Calculated properties

| formula | system | functional | remark | result |
|---|---|---|---|---|
| uncovered β-Ga2O3 (010) surface | ordered monolayer of the sulfonic acid C6H6O3S (R-SO3H → RSO3* + H*, R = phenyl, H* on a surface anion), grafting density 1.46 molecules/nm², 1 per simulation cell | rev-vdW-DF2 | not checked against measurements; the uncoated surface has a lower, rebuilt form | reaction energy per molecule (from the uncoated surface and the gas, negative if favourable) -3.68 eV; reaction energy per area (from the uncoated surface and the gas, negative if favourable) -5.4 eV/nm² |
| SiCN etching in water (cluster Si(CH2SiH3)(OH)2-NHSiH3, Si-N bond broken by 2 HF) | 3 additional explicit water molecules, 1 M preassociated etchant, associative pathway | ωB97M-V/SMD//B3LYP-D4 | this method missed its lab check | Gibbs energy of the reactant complex relative to the separated reactants (25 °C) 20.0 kJ/mol; Gibbs energy of the first transition state relative to the separated reactants (Si-F forms, 25 °C) 40.6 kJ/mol; Gibbs energy of the intermediate relative to the separated reactants (adduct, 25 °C) -1.4 kJ/mol; Gibbs energy of the second transition state relative to the separated reactants (Si-N breaks, 25 °C) -0.2 kJ/mol; Gibbs energy of the product complex relative to the separated reactants (25 °C) -45.1 kJ/mol |
| antipolar orthorhombic (Pbca) HfO2 with N on 1.56% of the anion sites and F on 1.56% of the anion sites | unstrained Hf32O62NF supercell | DFT-LDA | not checked against measurements | shortest edge of the pseudocubic cell 4.954 Å; middle edge of the pseudocubic cell 5.010 Å; longest edge of the pseudocubic cell 5.176 Å |
| Si_Ga near the Si3N4/GaN polar-face interfaces | 1.5 Å into the GaN from interface 2, the N face, (000-1), of GaN against Si3N4, at a site bonded to 4 N, Fermi level at the VBM of GaN, against Si and α-Ga | HSE | one site in one model; a hybrid's energy for a metal is a doubtful reference; not checked against measurements | formation energy (charge +1) -3.65 eV; formation energy (charge -1) 5.49 eV |
| the aqueous cleavage of the Si-O bond of Si(NH2)(OH)2-OSiH3 (a cluster model of silicon oxynitride) by OH⁻ with N(CH3)4⁺ | 3 further explicit waters, etchant at 1 mol/L, its parts already together, associative path | LC-ωPBE-D3(BJ)/SMD//B3LYP-D4 | this method missed its lab check; in ωB97M-V/SMD it lies below a neighboring minimum, so is no barrier from that side | Gibbs energy of the third transition state relative to the separated reactants (H transfer, 25 °C) -6.3 kJ/mol |
| H adsorbed on clean GaN(10-10), coverage 18.3 nm⁻² | reaction 1/2 H2(g) → H(surface), A = 0.99 nm² per surface cell | rev-vdW-DF2//r²SCAN+rVV10 | not checked against measurements; a rebuilt layer, which a real surface needn't reach | mean reaction energy (from zero up to this coverage) -0.51 eV; mean reaction energy (from 12.2 per nm² up to this coverage) 0.19 eV |
| Ni(iPr-amd) adsorbed on Al-terminated NiAl(100) | iPr-amd: N,N'-diisopropylacetamidinate | rev-vdW-DF2 | - | net Bader charge on the adsorbate -3.45 e; work function change on adsorption (one adsorbate per 1.49 nm²) -0.63 eV; highest harmonic wavenumber of the adsorbate 3030 cm-1 |
| reaction of the SiGe model cluster SiH(GeH3)(OH)-GeH3 with OH⁻ and N(CH3)4⁺ in water that breaks the Si–Ge bond | 3 additional explicit water molecules, 1 M preassociated etchant, associative pathway | ωB97M-V/SMD//B3LYP-D4 | this method missed its lab check | electronic energy of the product complex relative to the separated reactants -156.6 kJ/mol |